DFT (r2SCAN) predicts that Sc3Co3Al intermetallic (Cmcm, no. 63) has a magnetic moment of 0.00 μB per atom.
r2SCAN+rVV10 predicts that Sb2TeSe2 (R3m, no. 160) has a magnetic moment of 0.00 μB per atom.
HSEsol predicts that BaLaCuTe3 (Pnma) has a magnetic moment of 0.00 μB per atom.
DFT (r2SCAN) gives Li2HgSiSe4 (I-42m) a magnetic moment of 0.00 μB per atom.
DFT (r2SCAN) predicts that Nb2Zn3Al intermetallic (R-3m, no. 166) has a magnetic moment of 0.00 μB per atom.
DFT (PBEsol) predicts that LiBa2Sn6 intermetallic (P-3m1, no. 164) has a magnetic moment of 0.00 μB per atom.
r2SCAN+rVV10 gives Zn7Al intermetallic (P-6m2, no. 187) a magnetic moment of 0.00 μB per atom.
DFT (r2SCAN) predicts that cubic dirubidium sulfide has a magnetic moment of 0.00 μB per atom.
DFT (r2SCAN) gives ZrSnSe4 (zirconium tin selenide) (P2/m, no. 10) a magnetic moment of 0.00 μB per atom.
DFT (r2SCAN) predicts that Cu13Al3 intermetallic (P4/mmm, no. 123) has a magnetic moment of 0.00 μB per atom.
DFT (r2SCAN) predicts that PbTi2SnO6 (lead titanium tin oxide) (Amm2, no. 38) has a magnetic moment of 0.00 μB per atom.
r2SCAN+rVV10 gives ordered Cd0.5Zn0.5SnAs2 (I-4, no. 82) a magnetic moment of 0.00 μB per atom.
DFT (r2SCAN) gives Co2MnPb intermetallic (Fm-3m, no. 225) a magnetic moment of 1.39 μB per atom.
DFT (r2SCAN) predicts that CuTaO3 (C2/m) has a magnetic moment of 0.00 μB per atom.
DFT (r2SCAN) gives Gd2ZrO5 (P21/c) (remark: the magnetic order is undecided) a magnetic moment of 0.00 μB per atom.
r2SCANh predicts that Ba2PrSbO6 (R-3, no. 148) (remark: 4f moments left out) has a magnetic moment of 0.00 μB per atom.
DFT (r2SCAN) gives YIr3P (yttrium iridium phosphide) (I4mm, no. 107) a magnetic moment of 0.00 μB per atom.
DFT (r2SCAN) gives Hf3Fe8Zn intermetallic (R3m, no. 160) a magnetic moment of 1.28 μB per atom.
r2SCAN+rVV10 gives Sr8P5I (I-4, no. 82) a magnetic moment of 0.00 μB per atom.
DFT (r2SCAN) predicts that Sr3PdP4 (strontium palladium phosphide) (Immm, no. 71) has a magnetic moment of 0.00 μB per atom.
r2SCAN+U+rVV10 predicts that ScCrBr6 (scandium chromium bromide) (P-31c, no. 163) (remark: the magnetic order is undecided) has a magnetic moment of 0.00 μB per atom.
DFT (r2SCAN) gives AlB2-type terbium diboride (remark: 4f moments left out) a magnetic moment of 0.00 μB per atom.
r2SCAN+rVV10 gives IrSbSe4 (P-1, no. 2) a magnetic moment of 0.00 μB per atom.
r2SCAN+U+rVV10 gives MgO (Fm-3m) a magnetic moment of 0.00 μB per atom.
DFT (r2SCAN) gives ZnRuO4 (P2/c) a magnetic moment of 0.00 μB per atom.
hybrid DFT (HSE06) predicts that La6MoO12 (lanthanum molybdenum oxide) (R-3, no. 148) has a magnetic moment of 0.00 μB per atom.
DFT (r2SCAN) gives Ca4PdAu intermetallic (C2/c, no. 15) a magnetic moment of 0.00 μB per atom.
r2SCAN+rVV10 gives Na13Cd2 intermetallic (P-1, no. 2) a magnetic moment of 0.00 μB per atom.
DFT (PBEsol) predicts that Sc2WC2 (scandium tungsten carbide) (C2/m, no. 12) has a magnetic moment of 0.00 μB per atom.
DFT (r2SCAN) gives CaHg2 (P6/mmm) a magnetic moment of 0.00 μB per atom.
DFT (r2SCAN) gives Y3Ni2Ge3 (yttrium nickel germanide) (Cmcm, no. 63) a magnetic moment of 0.00 μB per atom.
r2SCAN+rVV10 gives NbSeSCl2 (C2/m, no. 12) a magnetic moment of 0.00 μB per atom.